First-principles data

FrPaAs2 (R-3m) was studied in r2SCAN+rVV10, where its arsenic 4p band centre (filled states only, valence band top at zero) equals -1.22 eV.
Within r2SCAN+rVV10, GeK₂P₂ (Ibam, No. 72) is found to have a phosphorus 3p band centre (filled states only, valence band top at zero) of -1.91 eV.
BiCl₆Cs₂Tl (P2₁/c, No. 14) was studied in r2SCAN+rVV10, where its bismuth 6s band centre (filled states only, valence band top at zero) equals -9.75 eV, its n(Bi 6p) per atom summed over filled states equals 1.8, its n(Cl 3p) per atom summed over filled states equals 5.6 and its chlorine 3p band centre (filled states only, valence band top at zero) equals -2.55 eV.
BaDy₂Te₄ (Pnma, No. 62) was studied in r2SCAN+rVV10, where its tellurium 5p band centre (filled states only, valence band top at zero) equals -2.01 eV.
Within r2SCAN+rVV10, As₂MnSe₄ (C2/m, No. 12) is found to have a selenium 4p band centre (filled states only, valence band top at zero) of -3.11 eV.
I₈MnNa₃Tl₃ (R-3m, No. 166) was studied in r2SCAN+U+rVV10, where its iodine 5p band centre (filled states only, valence band top at zero) equals -1.75 eV.
Within DFT-r2SCAN, CuMg2GaSe4 (I-42m) is found to have a selenium 4p band centre (filled states only, valence band top at zero) of -2.92 eV.
Within DFT-r2SCAN, As₄HgMgSi₂ (I-4, No. 82) is found to have an arsenic 4p band centre (filled states only, valence band top at zero) of -2.67 eV.
CoSbSe₃ (Pnma, No. 62) was studied in r2SCAN+rVV10, where its selenium 4p band centre (filled states only, valence band top at zero) equals -3.49 eV.
Within r2SCAN+rVV10, Ge₆MnSe₈ (R-3, No. 148) is found to have a selenium 4p band centre (filled states only, valence band top at zero) of -3.03 eV.
Within r2SCAN+rVV10, Br₄CsMgTl (P2₁/m, No. 11) is found to have a bromine 4p band centre (filled states only, valence band top at zero) of -1.37 eV.
AtBr₅Cs₂Nb (Fmm2, No. 42) was studied in r2SCAN+rVV10, where its bromine 4p band centre (filled states only, valence band top at zero) equals -3.10 eV.